Simulation summary

Within TPSS, a sheet of Sn<sub>3</sub>Te<sub>2</sub>S<sub>4</sub> is found to have a formation energy of -0.3 eV atom⁻¹.